Computed values

| compound | symmetry | theory | mean atomic volume [Å³ per atom] |
|---|---|---|---|
| Tl2PtBr4Cl2 | I4/mmm | PET-OMAD-S (machine-learned potential) | 28 |